Computed values

With DFT-r2SCAN, we obtain for R3m InGaZnO4 with Ce substituted for 6.25% of the Ga atoms (7.7×10²⁰ cm⁻³) (gallium and zinc occupying different crystal layers, neutral dopant superlattice, r2SCAN cell parameters of the undoped host, SOC excluded) (remark: not checked against measurements; its carriers are neither clearly free nor bound) a mean energy of the second-lowest majority-spin Ce f level in the conduction band (above the valence band edge) of 3.20 eV, a bottom of the second-lowest majority-spin Ce f level in the conduction band (above the valence band edge) of 3.12 eV, a top of the second-lowest majority-spin Ce f level in the conduction band (above the valence band edge) of 3.56 eV, a filling of the second-lowest majority-spin Ce f level in the conduction band of 0.0 % and a share on Ce of the second-lowest majority-spin Ce f level in the conduction band of 91 %.